compound; space group; system; functional; remark; result
amorphous indium gallium zinc oxide with an atomic ratio of In:Ga:Zn = 3:1:1; -; O atom (neighbours Zn at 1.93 Å (which has 4 O), In at 2.10 Å (5 O), In at 2.18 Å (6 O), In at 2.22 Å (6 O)), melt-quench model no. 5, without defects; LAK ΔSCF on r²SCAN geometries; "not checked against measurements; a learned potential made the glass"; O 1s BE shift vs. mean O BE of the defect-free film 0.22 eV
monoclinic HfO₂; P2₁/c, #14; Y(Hf)-S(O) associate, charge +3, on the O site with 3 Hf at 2.04 to 2.14 Å, atom: O with 1 S at 1.73 Å, 2 Hf at 2.17 to 2.34 Å and 1 Y at 2.28 Å, 1.7 Å from the defect; r²SCAN ΔSCF; such values missed their lab check; "O 1s binding energy shift with respect to the corresponding site in the pristine bulk 2.14 eV; O 1s BE shift referenced to the mean over O sites in the pristine host 1.90 eV; initial-state term of ΔE_B(O 1s) (defective minus perfect crystal, same site) 2.27 eV; core-hole screening component of the oxygen 1s XPS chemical shift vs. the same crystallographic site in the defect-free crystal -0.13 eV"
amorphous indium gallium zinc oxide with an atomic ratio of In:Ga:Zn = 2:1:2; -; "O atom (neighbours Zn at 1.95 Å (which has 5 O), Ga at 1.95 Å (5 O), In at 2.06 Å (6 O); 2.4 Å from the defect) at interstitial H (charge -1; as H on metal; nearest metals Ga at 1.7 Å, In at 1.8 Å, Zn at 3.0 Å, In at 3.0 Å and Zn at 3.1 Å)"; r²SCAN ΔSCF; "not checked against measurements; a learned potential made the glass; usually not the lowest form at this charge; includes a lasting rearrangement of the glass; without the cell's charged background, about 0.2 eV higher per unit of positive charge"; O 1s BE shift vs. mean O BE of the defect-free film -0.63 eV
monoclinic ZrO₂; -; V(Zr)-Cl(O) associate, charge -1, on the O site with 3 Zr at 2.05 to 2.16 Å, atom: O with 1 Cl at 1.67 Å and 2 Zr at 2.17 to 2.36 Å, 1.7 Å from the defect; HSE06 ΔSCF on r²SCAN geometries; such values missed their lab check; "O 1s binding energy shift with respect to the corresponding site in the pristine bulk 2.23 eV; O 1s BE shift referenced to the mean over O sites in the pristine host 1.98 eV"
zircon-type HfSiO₄; -; V(Hf)-F(O) associate, charge -1, atom: O with 1 O at 1.49 Å and 1 Si at 1.70 Å, 1.9 Å from the defect; r²SCAN ΔSCF; "such values missed their lab check; less sure, as charge may have moved towards the hole"; "O 1s core-electron binding energy shift (ΔCEBE) relative to the pristine lattice 1.57 eV; core-hole screening component of the oxygen 1s XPS chemical shift vs. the defect-free crystal -0.25 eV"
amorphous Al₂O₃/amorphous In₃GaZn₂O₈ heterostructure; -; "O atom (bonded to 1 Zn at 1.92 Å and 2 In at 2.03 to 2.12 Å; 2.9 Å from the defect's centre; 5.9 Å into the amorphous In3GaZn2O8 from the interface) at an O vacancy with added N (charge +1; 7.0 Å into the amorphous In3GaZn2O8 from the interface) in a stack"; HSE06 ΔSCF; "atoms' shifts narrowly missed their lab check; one small model of the interface; includes a wider rearrangement of the stack"; core-level shift (CLS) of O 1s from its mean binding energy inside the pristine (defect-free) amorphous In₃GaZn₂O₈ -0.19 eV
single-layer MoS₂ with an amorphous HfO₂ overlayer; -; "O atom (bonded to 5 Hf at 2.13 to 2.79 Å; 2.3 Å from the defect's centre; 6.1 Å into the amorphous HfO2 from the other interface) at an O vacancy (charge +2; 6.1 Å into the amorphous HfO2 from the interface) in a stack"; HSE06 ΔSCF on HSE06+D3(BJ) geometries; "atoms' shifts narrowly missed their lab check; one small model of the interface; includes a wider rearrangement of the stack"; O 1s BE shift vs. the same atom without the defect 0.48 eV
amorphous gallium zinc oxide with an atomic Ga:Zn ratio of 1:2; -; "O atom (neighbours Zn at 1.95 Å (which has 4 O), Zn at 1.98 Å (3 O), Ga at 2.00 Å (4 O), Zn at 2.10 Å (4 O); 2.28 Å from the defect) at an O vacancy (charge 0; the missing O was bonded to 2 Ga and 2 Zn; nearest metals Ga at 1.5 Å, Zn at 1.5 Å, Ga at 1.9 Å, Zn at 2.9 Å and Ga at 3.5 Å)"; HSE06 ΔSCF on r²SCAN geometries; "not checked against measurements; a learned potential made the glass"; O 1s BE shift vs. mean O BE of the defect-free film -0.52 eV
amorphous indium gallium zinc oxide with an atomic ratio of In:Ga:Zn = 2:1:3; -; "O atom (neighbours Zn at 1.98 Å (which has 4 O), In at 2.05 Å (4 O), In at 2.22 Å (6 O); 2.28 Å from the defect) at an O vacancy (charge +2; the missing O was bonded to 3 In and 1 Zn; nearest metals Zn at 2.1 Å, In at 2.2 Å, In at 2.4 Å, In at 2.6 Å and In at 3.5 Å)"; r²SCAN ΔSCF; "not checked against measurements; a learned potential made the glass; includes a lasting rearrangement of the glass; without the cell's charged background, about 0.2 eV higher per unit of positive charge"; O 1s BE shift vs. mean O BE of the defect-free film 0.39 eV
pristine (110) facet of rutile-type TiO₂; -; "O atom (in C5HF6O2; bonded to C, and to Ti of the surface; one of 2 alike) of reacted hexafluoroacetylacetone (enol) (split into C5HF6O2 (on Ti) and H (on O)), at a coverage of 0.87/nm²"; PBEsol ΔSCF on r²SCAN+rVV10 geometries; "not checked against measurements; other products may be lower"; shift in O 1s binding energy from O bonded to C in gaseous Hhfac -1.21 eV
amorphous In-Ga-Zn oxide (In:Ga:Zn = 1:2:1); -; "O atom (neighbours Ga at 1.80 Å (which has 4 O), Zn at 1.96 Å (4 O), In at 2.13 Å (5 O); 3.04 Å from the defect) at interstitial H (charge -1; as H on metal; nearest metals In at 1.7 Å, Ga at 2.5 Å, Ga at 3.1 Å, Ga at 3.1 Å and In at 3.2 Å)"; LAK ΔSCF on r²SCAN geometries; "not checked against measurements; a learned potential made the glass; usually not the lowest form at this charge; without the cell's charged background, about 0.2 eV higher per unit of positive charge"; O 1s BE shift vs. mean O BE of the defect-free film -0.33 eV
amorphous indium gallium oxide with an atomic In:Ga ratio of 1:5; -; "O atom (neighbours Ga at 1.88 Å (which has 4 O), Ga at 1.89 Å (4 O), Ga at 1.98 Å (4 O); 2.21 Å from the defect) at an O vacancy (charge +2; the missing O was bonded to 1 In and 2 Ga; nearest metals Ga at 2.1 Å, Ga at 2.4 Å, In at 2.5 Å, Ga at 3.6 Å and Ga at 3.6 Å)"; LAK ΔSCF on r²SCAN geometries; "not checked against measurements; a learned potential made the glass; includes a lasting rearrangement of the glass; without the cell's charged background, about 0.2 eV higher per unit of positive charge"; O 1s BE shift vs. mean O BE of the defect-free film 1.07 eV